Computed values

Calculations on the band of the O-H stretch of hydrogen-bonded OH bonded to Ga and Hf (one mode per cell) at the reacting site after the step O-HfCl3* + H2O → O-HfCl2(OH)* + HCl (earlier: HfCl4 binds at O-H and loses Cl as HCl) on amorphous InGaZnO4 with a surface OH density of 6.9 nm⁻² (A_cell = 1.2 nm²) with DFT-PBEsol (remark: not checked against measurements; one small patch, and a learned potential made the glass; other bonds also changed, which the equation doesn't show; the product may have lower forms; rough, from few k-points) yield an absolute IR intensity A per cell (E ∥ surface, both directions summed) of 1800 km/mol.